[LAK on r²SCAN geometries] amorphous In-Ga-Zn oxide (In:Ga:Zn = 1:4:1), O atom (bonded to 1 In and 2 Ga; 3.11 Å from the defect) at an O vacancy (charge 0; the missing O was bonded to 1 In and 2 Ga; nearest metals Ga at 1.3 Å, Ga at 1.7 Å, In at 2.5 Å, Ga at 3.1 Å and Ga at 3.4 Å) (remark: such values missed their lab check; a learned potential made the glass): nuclear quadrupole coupling constant C_Q of ¹⁷O = 5.54 MHz
[DD-RSH-CAM + a hydrogenic model with r²SCAN's band mass] wurtzite ZnO in P63mc, Br on O's site (remark: the host's gap may be too wide; this method missed its lab check): transition level ε(+1/0) measured from the VBM = 3.91 eV, transition level ε(+1/0) measured down from the CBM = 0.03 eV
[PBEsol + Boltzmann transport with electron-phonon scattering] Heusler ZnNi2Ge (remark: the same calculation in r2SCAN missed its lab check on Hall coefficients for a constant mean free path): low-field ordinary Hall constant at 295 K (positive if hole-like) = 0.771 ×10⁻¹⁰ m³/C, μ_Hall (T = 295 K, e-ph scattering only) = 4.7 cm²/(V s)
[r²SCAN] erbium-doped Hf0.5Zr0.5O2 in the polar Pca2_1 phase, Er on 6.25% of cation sites with compensating V_O on 1.56% of O sites, (001) film, biaxial strain ε = +2%, one quasi-random cation arrangement in a Hf15Zr15Er2O63 cell (remark: not checked against measurements): a-axis length = 5.382 Å, b-axis length = 5.167 Å, unit-cell dimension along the c axis = 5.049 Å
[transition-state theory on ωB97M-V//r²SCAN+rVV10] a-SiO2 with an OH site density of 4.1 sites/nm², reaction O-H* + Ru(EtCp)(dmpd) → O-Ru(EtCp)* + Hdmpd (Ru(EtCp)(dmpd) = (2,4-dimethylpentadienyl)(ethylcyclopentadienyl)ruthenium) at a full inhibitor layer of (dimethylamino)trimethylsilane (bound by SiMe3(NMe2) + H* → SiC3H9* + C2H7N; 2.8 per nm²), 1.45 nm² supercell, gas pressure 10 Pa (remark: not checked against measurements; from a constrained structure, not a true saddle; one patch of a glass that a learned potential made; the slab has a lower form; with estimated vibrations): activation energy of the reaction from the adsorbed state, from the local Arrhenius slope at 250 °C = 2.67 eV, log10 of the first-order rate constant for reaction of the adsorbed species, in s⁻¹, at 250 °C = -12.4, log10 of the reverse rate constant in s⁻¹ at 250 °C = 7.3, log10 of the reaction probability per impingement at T = 250 °C = -25.2
[r²SCAN] cubic nickel monoaluminide in Pm-3m, one Cl atom captured by the Al monovacancy (remark: not checked against measurements; the small cell strains the interstitial, raising its energy; the lone vacancy reconstructs, with one Ni atom moved from its own site to a site of Al): base-10 logarithm of the number of vacancies per host atom needed to bind half of the chlorine atoms at 100 °C = -53.9, base-10 logarithm of the number of vacancies per host atom needed to bind half of the chlorine atoms at 400 °C = -30.0, base-10 logarithm of the number of vacancies per host atom needed to bind half of the chlorine atoms at 800 °C = -18.9
[ωB97M-V/SMD//B3LYP-D4 with no outer waters] aqueous conversion of [Hf(C3H6NO2)(OH)3(H2O)] (distorted octahedral, singlet, ligand bound by 1 amine N and 1 carboxyl O) to [Hf(C3H7NO2)(OH)4(H2O)] (octahedral, singlet, ligand bound by 1 carboxyl O, protonated at amine N), balanced by liquid water; ligand, in any protonation state: β-alaninate (remark: not checked against measurements): standard free energy change ΔG° at 25 °C = 6.1 kJ/mol
[r²SCAN] gallium zinc oxide (amorphous, 1 Ga per 5 Zn), Zn atom (bonded to 4 O; 2.41 Å from the defect) at interstitial H (charge -1; as a hydroxyl; nearest metals Zn at 2.4 Å, Zn at 2.4 Å, Zn at 2.4 Å, Ga at 2.9 Å and Zn at 2.9 Å) (remark: such values missed their lab check; a learned potential made the glass; metals trap two of the electrons, and in HSE06 such forms are almost never as stable as charge +1; the sign means little, as η is near 1): QCC C_Q for Zn-67 = -24.6 MHz, asymmetry parameter of the nuclear quadrupole interaction = 0.93
[harmonic transition-state theory on optB88-vdW//rev-vdW-DF2] HCOOH* + Cl* → HCOO* + HCl* on Cu(111) (remark: the same calculation in rev-vdW-DF2 missed its lab check on barriers): log10 k_fwd (s⁻¹ per site, unit coverages) at 200 °C = 7.0, log10 k_fwd (s⁻¹ per site, unit coverages) at 300 °C = 8.1, log10 k_fwd (s⁻¹ per site, unit coverages) at 400 °C = 8.8, common logarithm of the rate constant of the back reaction in s⁻¹ per site, at 300 °C and unit coverages = 12.2
[DD-RSH-CAM] cubic ordered InAs0.25P0.75 in P-43m, Ru_i, chemically ordered alloy (remark: a lower state may be missing; a charge may not be stable; this method missed its lab check): most positive thermodynamically stable charge state = 2 e
[r²SCAN] Mg at the Σ3 (112)[1-10] symmetric tilt grain boundary in fcc Al, one solute atom per 0.78 nm² (remark: not checked against measurements): free-surface segregation energy, ΔE_seg^FS, relative to substitutional solute in bulk Al, for the lowest-energy site on either fracture surface (negative = segregation favored) = -0.40 eV
[r²SCAN] indium gallium oxide (amorphous, 2 In per 1 Ga), O atom (bonded to 3 In; 3.86 Å from the defect) at interstitial H (charge -1; as a hydroxyl; nearest metals Ga at 2.4 Å, In at 2.5 Å, Ga at 2.6 Å, In at 2.6 Å and In at 2.7 Å) (remark: such values missed their lab check; a learned potential made the glass; metals trap two of the electrons, and in HSE06 such forms are almost never as stable as charge +1): nuclear quadrupole coupling constant C_Q of ¹⁷O = -2.09 MHz, asymmetry parameter of the nuclear quadrupole interaction = 0.76
[rev-vdW-DF2] O_Te/V_Te complex (vacancy on the opposite side of the layer) in free-standing monolayer 2H-MoTe2 (remark: not checked against measurements): complex binding energy (neutral pair from neutral constituents, energy released on pairing) = 0.51 eV
[r²SCAN] interstitial H in amorphous In-Ga-Zn oxide (In:Ga:Zn = 4:1:1), charge -1, as a hydroxyl whose O is bonded to In at 2.14 Å, In at 2.21 Å, with the next O 1.54 Å from H (remark: a learned potential made the glass; this method's wavenumbers just missed their lab check): O-H stretching mode frequency (harmonic) = 2819 1/cm, O–H bond distance = 1.008 Å, Bader charge of the hydrogen atom = 0.61 e
[r²SCAN + one-dimensional multiphonon theory with HSE06 coupling] monoclinic hafnium oxide, substitutional Tc on the Hf site, net spin 2 μB at charge +1 and 3 μB at charge 0 (remark: from an extrapolated curve; other routes probably dominate; depends on where the coupling is taken; such values missed their lab check badly, and real capture can be far faster): electron capture cross section by direct multiphonon emission at 300 K for the defect in charge state +1 = 9.5e-21 cm²
[r²SCAN] amorphous In-Ga-Zn oxide (In:Ga:Zn = 10:1:1), O atom (of a hydroxyl; neighbours Ga at 2.00 Å (which has 6 O), In at 2.17 Å (4 O); H at 0.970 Å; 0.97 Å from the defect) at interstitial H (charge -1; as a hydroxyl; nearest metals In at 2.6 Å, Ga at 2.6 Å, Ga at 2.8 Å, In at 2.8 Å and In at 3.1 Å) (remark: such values missed their lab check; a learned potential made the glass; it may ionize in a larger cell; metals trap two of the electrons, and in HSE06 such forms are almost never as stable as charge +1; includes a lasting rearrangement of the glass; the sign means little, as η is near 1): nuclear quadrupole coupling constant C_Q of ¹⁷O = -7.09 MHz, asymmetry parameter of the nuclear quadrupole interaction = 0.87
[r²SCAN+rVV10] wurtzite Al0.67Sc0.33N with Ga on 33.3% of the cation sites, stress-free, one quasi-random Sc16Al16Ga16N48 cell, lowest unconstrained path found for polarization reversal in 48 formula units (remark: not checked against measurements): barrier height for polarization switching = 72.8 meV per formula unit
[HSE06 on r²SCAN+rVV10 geometries] Ti-doped Pbcn HfO2 (6.25 cat.% Ti), polar-phase (001) in-plane lattice, ε∥ = -3%, this phase in its lowest-energy epitaxial orientation, single quasirandom Hf30Ti2O64 supercell (remark: not checked against measurements): calculated band gap Eg (counting any defect levels) = 5.35 eV
[PBEsol + Boltzmann transport with a constant relaxation time] delta-dinickel silicide, r2SCAN cell and atomic positions, with c > a > b (remark: the same calculation in r2SCAN missed its lab check on Hall coefficients for a constant mean free path; the mean Hall coefficient's sign depends on the scattering that is assumed): 295 K ordinary Hall coeff. (low field, B along a, − for electrons, + for holes) = 0.609 ×10⁻¹⁰ m³/C, low-field ordinary Hall constant at 295 K for a field applied along the b direction (positive if hole-like) = -2.31 ×10⁻¹⁰ m³/C, initial slope dρ_H/dB of the ordinary Hall resistivity at 295 K for B ∥ c (negative if electron-like) = 2.85 ×10⁻¹⁰ m³/C, low-field ordinary Hall constant at 295 K, averaged over field directions (positive if hole-like) = 0.383 ×10⁻¹⁰ m³/C
[transition-state theory on RPBE//r²SCAN+rVV10] H/Ge(001)-(2×1), H-covered everywhere but the reaction site, reaction Si2H6(g) → SiH3* + SiH3* (dissociative adsorption) at the two atoms of one dimer (bare Ge and bare Ge), 2.56 nm² surface cell (remark: r2SCAN+rVV10 missed its lab check on barriers): log10 r (r in s⁻¹ per free site), from the gas phase at 1 Torr and 300 °C = -6.3, log10 r (r in s⁻¹ per free site), from the gas phase at 1 Torr and 400 °C = -5.2, log10 r (r in s⁻¹ per free site), from the gas phase at 1 Torr and 500 °C = -4.3
[a collision-limit estimate on r²SCAN-D4//PBE0-D3(BJ)] gas-phase reaction InMe2(NCO) → InMe2 + NCO (remark: not checked against measurements): log₁₀ of the upper-bound high-pressure-limit rate coefficient in s⁻¹ at 200 °C = -24.7, log₁₀ of the upper-bound high-pressure-limit rate coefficient in s⁻¹ at 300 °C = -17.2, log₁₀ of the upper-bound high-pressure-limit rate coefficient in s⁻¹ at 400 °C = -11.9
[optB88-vdW//rev-vdW-DF2] elementary step acacH* → acac* + H* on the (110) surface of molybdenum, Hacac: acetylacetone (enol), acac: acetylacetonate (remark: the same calculation in rev-vdW-DF2 missed its lab check): activation energy from the adsorbed reactant = 0.56 eV, TS energy vs. gas-phase reactant = -1.89 eV
[PBE0-D3(BJ)//ωB97X-D3(BJ)] gas-phase ion-pair formation e⁻ + Ta(NtBu)(NEt2)3 → Ta(NEt2)3⁺ + NtBu⁻ + e⁻ (remark: not checked against measurements): thermodynamic threshold (T = 0 K) = 10.49 eV
[RPBE//rev-vdW-DF2] the reaction CH3N(C)CH2CH2N(CH2)CH3* → CH3N(C)CH2CH2N(CH)CH3* + H* on Al/Co-terminated CoAl(110) (remark: not checked against measurements): reaction energy with each species adsorbed separately = -0.35 eV
[HSE] H interstitial at the a-SiO2/a-InGaZnO4 interface, structural model 2, depth of 5.1 Å in amorphous InGaZnO4 from interface 2, 1 O neighbor(s) in charge state +1, 1 Ga neighbor(s) in charge state -1 (remark: one site in one model; one charge is only metastable; this method missed its lab check): E(+1/-1) − EV, with EV of amorphous InGaZnO4 = 3.83 eV, EC − Et (+1/-1, a-InGaZnO4) = -1.20 eV, E(+1/-1) − EV, with EV of amorphous SiO2 = 4.58 eV, EC − Et (+1/-1, a-SiO2) = 2.89 eV
[DD-PBE0 on HSE06 geometries] zinc-blende Si0.5Ge0.5, Ge_i, an ordered alloy, charge +1, spin 1/2, about Cs symmetry, nucleus: Ge with 4 Si at 2.40 to 2.43 Å, 3.18 Å from the atom with the most spin, mean of 2 alike (remark: this charge is never the stable one; the isotropic part lacks core polarization): isotropic ⁷³Ge hyperfine constant = -13.9 MHz, anisotropic ⁷³Ge hyperfine coupling constant b (A∥ = a + 2b) = -0.59 MHz
[harmonic transition-state theory on RPBE//rev-vdW-DF2] AlH2Cl_ads → AlHCl_ads + H_ads on aluminum-terminated theta-phase CuAl2(001): log10 k_fwd (s⁻¹) at 200 °C = 10.7, log10 k_fwd (s⁻¹) at 300 °C = 11.1, log10 k_fwd (s⁻¹) at 400 °C = 11.4, common logarithm of the rate constant of the back reaction in s⁻¹ per site, at 300 °C and unit coverages = 10.7, log10 of the reactive sticking coefficient at 300 °C = 0.0
[r²SCAN-D4//ωB97X-D3(BJ)] gas-phase dissociative electron attachment e⁻ + IrCp(CO)(NMe3) → Ir(CO)(NMe3) + Cp⁻ (remark: not checked against measurements): thermodynamic threshold (T = 0 K) = 1.19 eV
[r²SCAN] TiAl in P4/mmm, H trapped at a vacancy of Ti, H next to 3 Ti and 2 Al (remark: not checked against measurements; run without spin, though r2SCAN would give the crystal moments): Eb of interstitial H to the vacancy (no ZPE, Eb > 0 for attraction) = 0.23 eV, interstitial H–vacancy binding energy including zero-point energy (positive = attractive) = 0.23 eV
[r²SCAN] Mn at the coincidence-site interface joining Cu(001) to TiN(001), energetically preferred site, 0.83 nm² of interface per solute atom, 13:9 surface cells matched at 33.7°, mismatch strain of 1.5% and 1.5% taken up by TiN (remark: an idealized interface, with no sites tried inside the TiN): closest Mn-N separation at the solute atom = 2.02 Å, closest Mn-Cu separation at the solute atom = 2.47 Å, Bader charge of the Mn solute = 0.73 e, Hirshfeld magnetic moment of the manganese solute = 3.77 μB, V_Vor(Mn solute) = 13.1 Å^3
[harmonic transition-state theory on rev-vdW-DF2] the reaction RuOF4* → RuOF3* + F* on Ru(0001) (remark: this method missed its lab check on barriers): log10 k_fwd (s⁻¹) at 200 °C = 10.8, log10 k_fwd (s⁻¹) at 300 °C = 11.2, log10 k_fwd (s⁻¹) at 400 °C = 11.5, common logarithm of the rate constant of the back reaction in s⁻¹ per site, at 300 °C and unit coverages = 6.6, log10 of the reactive sticking coefficient at 300 °C = 0.0
[r²SCAN-D4/SMD//B3LYP-D4 with no outer waters] InF3(H2O)4(aq) + F⁻ = InF4(H2O)2⁻ + 2 H2O (remark: the same calculation in ωB97M-V/SMD missed its lab check; the method's mean absolute error on like measurements is 8.8 log units): common logarithm of the equilibrium binding constant at 25 °C = 17.6